DFT results

## Ag₂MgAl₂Se₅ (P2₁, no. 4), temperature: 300
r2SCAN+rVV10 results
lattice contribution to the c-axis thermal conductivity at 300 K from Boltzmann transport theory at the r2SCAN level: 0.38 W/(m·K)

## Ag₂Te₃ (R-3m, no. 166)
DFT (r2SCAN) results
average volume per atom: 25.9 Å³/atom

## V₃(O₂)F₁₃ (Pnma, no. 62)
r2SCAN+U+rVV10 results
theoretical band gap: 0.97 eV

## HfGeCl₆ (R3, no. 146)
hybrid DFT (HSE06) results
theoretical band gap: 4.45 eV

## ScHfOsIr (F-43m)
DFT (r2SCAN) results
bulk modulus: 208 GPa

## ordered Ga₀.₅Al₀.₅Sb (P-4m2, no. 115), temperature: 300, bands: hse06, carriers: electrons, doping: 19
phonons at Γ and the response to a field (r2SCAN+rVV10) results
low-frequency dielectric constant used as input to AMSET: 13.5
effective polar-optical-phonon (POP) energy: 31 meV

## TiTc₂Sb (Fm-3m, no. 225), spin-orbit: if heavy
the bands' velocities (r2SCAN, with PBEsol's spin-orbit correction) results
r²SCAN intraband plasma frequency with spin-orbit coupling correction, if any: 4.24 eV

## Pr2O2S (P-3m1)
r2SCAN+rVV10 results
remark: 4f moments left out
net spin moment: 0.00 μB per atom